Simulation summary

Formula	Symmetry	Case	Theory	Remark	E_form [eV]
PtY2Si3	Fmmm	v_Pt[0] defect, 24-atom cell, from the pure elements	HSE06	doubtful: it includes the strain energy of another functional's geometry	3.51
Hg6SeTe5	Pm	v_Te[0] defect (site 1 of 5), 24-atom cell, from the pure elements	HSE06	doubtful: it includes the strain energy of another functional's geometry	1.32
In6GaSb7	P1	neutral In vacancy (site 4 of 6), 28-atom cell, from the pure elements	PBEsol	-	2.20
Zn4Cd2S3Se3	Pm	v_Cd[0] defect (site 2 of 2), 24-atom cell, from the pure elements	r²SCAN+D4	-	3.71
Sn2Mg	R32	v_Sn[0] defect (next to 6 Mg and 6 Sn), 24-atom cell, Sn-rich	PET-OMat-S (machine-learned potential)	-	0.68
AlCdCuS3	Cm	v_Cd[0] defect, 36-atom cell, from the pure elements	r2SCAN	doubtful: it includes the strain energy of another functional's geometry	2.03
Pd3RhCa4	P4/mmm	v_Pd[0] defect (site 2 of 3), 32-atom cell, from the pure elements	HSE06	doubtful: it includes the strain energy of another functional's geometry	1.26
GaZn3Y4	R-3m	v_Y[0] defect (next to 3 Ga and 5 Zn), 32-atom cell, from the pure elements	HSE06	doubtful: it includes the strain energy of another functional's geometry	2.35
RbGeO6I	P312	Ge_i[0] defect, 27-atom cell, from the pure elements	LDA	-	-0.73
Al6CuAg	Fm-3m	v_Al[0] defect, 32-atom cell, from the pure elements	r2SCAN	doubtful	0.33
GaAl3Sb4	P3m1	neutral Sb vacancy (site 1 of 4), 32-atom cell, from the pure elements	vdW-DF2	doubtful: it includes the strain energy of another functional's geometry	2.25
Co4LaCaP4	P4/mmm	La_Co[0] defect, 40-atom cell, from the pure elements	r²SCAN+rVV10	doubtful: it includes the strain energy of another functional's geometry	3.63
NaMoO2	P-1	neutral Na vacancy (site 1 of 2), 32-atom cell, from the pure elements	SCAN+rVV10	doubtful: it includes the strain energy of another functional's geometry	1.30
CuLi5O4	C2/m	v_Cu[0] defect, 40-atom cell, from the pure elements	SevenNet-0 (machine-learned potential)	-	4.54
ordered ZnS0.6Te0.4	Cm	Te_Zn[0] defect (site 2 of 5), 30-atom cell, from the pure elements	HSE06	-	3.47
LaMgSb2	P4/nmm	v_La[0] defect, 64-atom cell, from the pure elements	MACE-MPA-0 (machine-learned potential)	-	2.65
ZrHf2Al4C6	R-3m	H_i[0] defect, 52-atom cell, from the pure elements	r²SCAN+SOC	doubtful: it includes the strain energy of another functional's geometry	-0.12
Ge4S2SeTe	R3m	Se_Te[0] defect, 32-atom cell, from the pure elements	r2SCAN	-	-0.43
In3Co2	P-3m1	v_Co[0] defect, 30-atom cell, In-rich	r2SCAN	doubtful: the cells may differ in a second way, such as a distortion that only some of them made, so their differences needn't come from the stated change	-0.62
Zn4S2SeTe	P-4m2	neutral S vacancy, 32-atom cell, from the pure elements	PBEsol	-	3.47
Cr2WTa	P4/mmm	N_i[0] defect, 32-atom cell, from the pure elements	r2SCAN	-	-1.13
Ta3RuSe8	Cm	neutral Ru-on-Se antisite (site 1 of 4), 24-atom cell, from the pure elements	rVV10	doubtful: it relaxed to a cell whose proportions differ from the given one's by over 8%	3.69
In2YKBr6	R3	Y_In[0] defect (site 2 of 2), 30-atom cell, from the pure elements	PBEsol	-	-0.06
WCr4	I4/m	neutral W-on-Cr antisite, 25-atom cell, W-rich	r2SCAN	-	0.41
La2Ni4P3	I-4m2	neutral La vacancy, 36-atom cell, from the pure elements	r2SCAN	-	4.67
Sc5SbTe5	P-1	neutral Te vacancy (site 3 of 3), 33-atom cell, from the pure elements	MACE-MPA-0 (machine-learned potential)	-	3.43
MgY2S4	Cmc21	neutral S interstitial, 42-atom cell, from the pure elements	r2SCAN	-	1.54
TiHf3Se4Te4	P3m1	Hf_Te[0] defect (site 4 of 4), 36-atom cell, from the pure elements	rVV10	-	3.28
Ba2NH	R3m	v_H[0] defect, 28-atom cell, from the pure elements	PBEsol	-	0.96
GaMg3Ca2	R-3m	Ga_Mg[0] defect, 24-atom cell, from the pure elements	HSE06	doubtful: it includes the strain energy of another functional's geometry	-0.69
PdTi2N	R-3m	v_Pd[0] defect, 28-atom cell, from the pure elements	rev-vdW-DF2	doubtful: it includes the strain energy of another functional's geometry	2.86
Ti2HfN3	P-1	Hf_Ti[0] defect (site 2 of 2), 24-atom cell, from the pure elements	HSE06	doubtful: it includes the strain energy of another functional's geometry	0.21